Simulation summary

* TlScSn2Br8 (P-1): r2SCAN+rVV10 electric field gradient (EFG) V_zz at tin nuclei -11.6 ×10²¹ V/m², asymmetry parameter of the electric field gradient at Sn 0.47
* Mn3Sb5O9I3 (P-1): r2SCAN+U+rVV10 volume per atom 20.2 Å³ per atom